Computed values

Task: estimate the HSE12s result for CoRhCu2Al4 in Cmm2, No. 35 (remark: doubtful: it includes the strain energy of another functional's geometry).
Answer: mixing energy relative to RhCuAl$_2$ and CoCuAl$_2$ in the Cmme structure 9.099 meV atom⁻¹